First-principles data

RPBE//rev-vdW-DF2 gives the decomposition of adsorbed Rh(acac)3 to adsorbed Rh(acac)2 and adsorbed acetylacetonate on the rhodium (111) surface precovered with 11.4 aluminum atoms per square nanometer (1.57 nm² cell, acac: acetylacetonate) (remark: the layer has a lower arrangement that the search missed; the barrier may be far too high, as the path may not begin at the reactant's lowest pose; the search may have missed a lower arrangement of the layer; the path may rise further; only an estimate, as no saddle converged; further bonds break past the saddle) an energy of the transition state relative to the gas-phase reactant of 0.73 eV. hybrid DFT (HSE06) gives Sr on Hf's site next to interstitial Li in monoclinic HfO2 (P21/c) (charge 0, spin 1/2, about C1 symmetry, nucleus: Hf with 7 O at 2.02 to 2.70 Å and 1 Li at 2.57 Å, 2.7 Å from the atom with the most spin) (remark: this charge is never the stable one; the isotropic part lacks core polarization) an isotropic ¹⁷⁷Hf hyperfine coupling a of -15.9 MHz and an axial ¹⁷⁷Hf hyperfine coupling b (A∥ = a + 2b) of -0.41 MHz. r2SCAN+rVV10 gives γ-InSe (R3m) with As on 3.12% of the Se sites (5.3×10²⁰ cm⁻³) (bulk layered crystal, periodic array of neutral dopants, site beside 3 In (in its layer's lower half, along z), at the undoped r2SCAN+rVV10 lattice, site symmetry 3m) (remark: not checked against measurements; another form is close in energy, and other methods may prefer it) a mean nearest-neighbor distance of As of 2.595 Å, a displacement of As from the lattice site of 0.16 Å, a mean nearest-neighbor distance of the replaced atom in the undoped host of 2.645 Å, a mean linear lattice strain if the cell were freed of -0.132 %, a lattice strain along c if the cell were freed of -1.097 % and a lattice strain perpendicular to c if the cell were freed of 0.350 %. harmonic transition-state theory on RPBE//rev-vdW-DF2 predicts that CH3CNCH3(ads) → CH3CNCH2(ads) + H(ads) on Al/Cu-terminated θ-CuAl2(101) has a log10 of the forward rate constant in s⁻¹ (200 °C) of 1.1, a log10 of the forward rate constant in s⁻¹ (300 °C) of 3.0, a log10 of the forward rate constant in s⁻¹ (400 °C) of 4.4 and a log10 of the backward rate constant in s⁻¹ (300 °C, per site at unit coverages) of 8.0. PBEsol ΔSCF on r2SCAN+rVV10 geometries predicts that an S atom (bonded to H and C, and to Ti of the surface) of intact adsorbed MeSH on clean anatase TiO2(101) (coverage 0.86 per nm²) (remark: not checked against measurements) has a core-level S 2p3/2 binding-energy shift (relative to S bonded to H and C in gaseous MeSH) of -0.30 eV. r2SCAN on HSE06 geometries gives the H_i–Al_La pair in hexagonal lanthanum oxide (P-3m1) (charge 0, spin 1/2, about C1 symmetry, nucleus: La with 7 O at 2.33 to 2.80 Å and 1 H at 2.69 Å, with the most spin) (remark: this charge is never the stable one; the cell is far too small for this state) a net spin on the atom (in its Voronoi cell) of 0.139 electrons. binary-encounter-Bethe (BEB) theory on G0W0 levels//ωB97X-D3(BJ) predicts that gaseous BaH2 (name: barium dihydride) (remark: this method missed its lab check; too low, as an outer core shell is left out) has a peak total electron-impact ionization cross section of 8.55 Å². harmonic transition-state theory on rev-vdW-DF2 predicts that the reaction Ni(Me-amd)2* → Ni(Me-amd)* + Me-amd* on Al/Ni-terminated NiAl(110) precovered with 4.9 CN per nm² (1.64 nm² cell, Me-amd: N,N'-dimethylacetamidinate) (remark: this method missed its lab check on clean surfaces' barriers; the saddle has no imaginary mode on a rigid slab; the barrier may be too low, as DFT didn't follow the whole path) has a log10 of the forward rate constant in s⁻¹ (200 °C) of 5.8, a log10 of the forward rate constant in s⁻¹ (300 °C) of 7.1, a log10 of the forward rate constant in s⁻¹ (400 °C) of 8.0 and a log10 of the reaction probability per collision from the gas (300 °C, if the layer doesn't block it) of 0.0. DFT (r2SCAN) predicts that In_Cd-doped wurtzite CdS (P63mc, 6.25% of Cd sites, 1.2×10²¹ cm⁻³) (periodic array of neutral dopants, at the undoped r2SCAN+rVV10 lattice, no spin-orbit coupling) (remark: the same calculation in HSE06 missed its lab check) has a theoretical change in the band gap on doping (between the host-like band edges) of -0.179 eV. transition-state theory on r2SCAN+rVV10 gives the reaction Si-N + CH3OH → Si-OCH3 + H-N of one molecule with one Si-N bond in a-SiOCN containing 11 at.% H (Si40O40N18C10H14 cell) (at one 1.75 Å bond picked for a low product, with the attacked Si bonded to 2 O and 2 N, and the leaving N to 3 Si at angles of 125° and 126° to the bond) (remark: not checked against measurements; the glass is a bond-switching model; no tunnelling or back reaction) a log10 of the prefactor in s⁻¹ (including the zero-point term, 25 °C) of 13.5, a log10 of the rate constant in s⁻¹ (once the molecule is beside the bond, 400 °C) of 0.4, a log10 of the rate per bond in s⁻¹ (in equilibrium with the gas at 1 bar, 400 °C) of -1.6, a log10 of the prefactor in s⁻¹ (including the zero-point term, 400 °C) of 12.4, a log10 of the rate constant in s⁻¹ (once the molecule is beside the bond, 900 °C) of 5.2 and a log10 of the rate per bond in s⁻¹ (in equilibrium with the gas at 1 bar, 900 °C) of 1.1. DFT (r2SCAN) gives an O atom (bonded to 4 Zn at 1.99 to 2.06 Å) in a-InZnO (In:Zn = 1:5) (defect-free, quenched sample 6) (remark: such values missed their lab check; a learned potential made the glass) a quadrupole coupling C_Q of ¹⁷O of -3.26 MHz and a field-gradient asymmetry η of 0.55. HSE06//r2SCAN+rVV10 predicts that the removal of one surface atom as GaCl3(g) on Cl/In0.5Ga0.5As(110) with 2.7 Cl atoms nm⁻² adsorbed on the originally clean surface (1.46 nm² cell) (remark: not checked against measurements; a rebuilt layer, which a real surface needn't reach; an upper bound; the alloy is an ordered stand-in) has a removal energy (at the easiest site found, with any ligands taken from the surface) of 2.40 eV. r2SCAN+rVV10 gives a short-circuited Cr(111)/wurtzite AlN(0001)/Cr(111) capacitor (8 cation planes thick, bcc Cr strained to fit the film, abrupt single-domain model) (remark: not checked against measurements; an electrode reconstructed) an out-of-plane polarization in the film's middle as a share of the bulk's of 101 %. hybrid DFT (HSE06) predicts that interstitial Pt in ferroelectric LiNbO3 (R3c) has a distance from the Pt atom to its nearest neighbour, O (charge -2) of 1.92 Å. ωB97M-V//r2SCAN+rVV10 predicts that the reaction O-H* + Ti(OiPr)4 → O-Ti(OiPr)3* + iPrOH (first ligand exchange) on hydroxylated monoclinic ZrO2(-111) with 2.3 terminal OH, 2.3 bridging OH and 2.3 H2O per nm² (1.33 nm² cell) (remark: not checked against measurements) has an adsorption energy before reaction (negative if bound) of -2.75 eV, a reaction energy (from the separated reactants to the separated products) of -1.03 eV, a reaction energy (from the separated reactants to the separated products, at the best site found) of -2.36 eV, a reaction energy (from the separated reactants to the adsorbed products, before desorption) of -1.98 eV and a desorption energy of the gaseous product of 0.95 eV. r2SCAN+rVV10 predicts that the ligand transfer F* + HCOOH → HCOO* + HF, which hands HCOO to a top Hf atom (originally bonded to 6 F) on (100) HfF4 surface (1.52 nm² cell) has a Bader charge of the reacting Hf atom at the transition state of 2.92 e, a Bader charge of the reacting F atom at the transition state of -0.74 e and a Bader charge of the reacting H atom at the transition state of 0.74 e. LAK ΔSCF on r2SCAN geometries predicts that an In atom (neighbours O at 2.10, 2.14, 2.16, 2.16, 2.18 and 2.24 Å; nearest metal Ga at 3.07 Å) in a-InGaO (In:Ga = 2:1) (defect-free, quenched sample 3) (remark: not checked against measurements; a learned potential made the glass) has a core-level In 3d binding-energy shift (relative to its element's mean in the defect-free film) of -0.36 eV. harmonic transition-state theory on RPBE//rev-vdW-DF2 gives SiHI(ads) → SiH(ads) + I(ads) on HfSi(210) (Si termination, b < c < a setting) a log10 of the forward rate constant in s⁻¹ (200 °C) of 11.4, a log10 of the forward rate constant in s⁻¹ (300 °C) of 11.6, a log10 of the forward rate constant in s⁻¹ (400 °C) of 11.7 and a log10 of the backward rate constant in s⁻¹ (300 °C, per site at unit coverages) of 10.6. HSE06 on r2SCAN geometries predicts that an In atom (bonded to 5 O at 2.10 to 2.29 Å) in a-InGaZnO (In:Ga:Zn = 5:1:6) (defect-free, quenched sample 6) (remark: such values missed their lab check, which had only other elements; a learned potential made the glass) has a quadrupole coupling C_Q of ¹¹⁵In of -239 MHz. DFT (r2SCAN) gives an O atom (bonded to 3 In; 2.81 Å from the defect) at an O vacancy holding one H (charge -1; as H on metal; the missing O was bonded to 3 In; nearest metals In at 2.0 Å, In at 2.1 Å, In at 2.3 Å, In at 3.1 Å and In at 3.3 Å) in a-InGaZnO (In:Ga:Zn = 4:1:1) (remark: not checked against measurements; a learned potential made the glass; metals trap two of the electrons, and in HSE06 such forms are almost never as stable as charge +1; includes a lasting rearrangement of the glass; without the cell's charged background, about 0.2 eV higher per unit of positive charge; with the core hole its sign may differ) an initial-state O 1s binding-energy shift (relative to its element's mean in the defect-free film) of -0.41 eV and an initial-state O 1s binding-energy shift (relative to the same atom without the defect) of -0.22 eV. r2SCAN+rVV10 gives an antiparallel bilayer of GaSe-type InTe with its upper layer shifted 5/6 of the cell's long diagonal from AbbA AccA stacking (sites lettered from the bottom, anions in capitals, AbbA BaaB is at 1/3) (remark: not checked against measurements) an energy relative to AbbA BaaB stacking of 63.48 meV per unit cell and an interlayer spacing between the facing atomic planes of 3.895 Å. HISS predicts that near-interface Si dangling bond (back bonds: 2 Si, 1 O) in HfO2 on Si(001) (0.4 Å into the Si from interface 1, the upper (001) face of Si against HfO2, total charge 0, reaction: Si• + HCl → Si-Cl + H) (remark: one path at one site in one model; the released atom ends up bonded, not free; an end point may not be fully relaxed; the climb out of an intermediate well exceeds this barrier; more than one step, with one saddle converged; the path dips below its end; the products have a lower arrangement; not checked against measurements) has a reverse barrier of 0.97 eV. r2SCAN ΔSCF on HSE06 geometries gives an Al atom (bonded to 4 O at 1.68 to 1.87 Å; 3.0 Å from the defect's centre; 1.9 Å into the amorphous Al2O3 from the interface) at an O vacancy with added S (charge +6; 0.9 Å into the amorphous InGaZnO4 from the interface) in a stack of Al2O3 on InGaZnO4 (both amorphous) (remark: atoms' shifts narrowly missed their lab check; one small model of the interface; includes a wider rearrangement of the stack; an unsure alignment; atoms move off their sites; the frozen core made Al's shifts 12% off in test molecules) a core-level Al 2p binding-energy shift (relative to the same atom without the defect) of 1.32 eV. PBEsol on HSE06 geometries gives Ru on Si's site in 4H-SiC (P63mc) (4H polytype, charge -1, spin 1/2, on the hexagonal site of Si, about Cs symmetry) a net spin on all the C atoms of 0.36 electrons, a net spin on all the Ru atoms of 0.34 electrons and a net spin on all the Si atoms of 0.30 electrons.